Calculated properties

Q: What does r2SCAN give for V_O in a-InGaZnO4 (cooling rate 270 K/ps) (O-In1Zn3 sites, averaged) (remark: a learned potential made the glass; not checked against measurements)?
A: The energy relative to the average O site (charge +2) is 0.07 eV.

Task: estimate the r2SCAN result for amorphous indium gallium zinc oxide (In:Ga:Zn = 3:2:1 in atomic ratio) with interstitial hydrogen (averaged over O sites coordinated by 1 In, 1 Ga and 2 Zn) (remark: a learned potential made the glass; not checked against measurements).
Answer: energy relative to the average O site (charge +1) 0.14 eV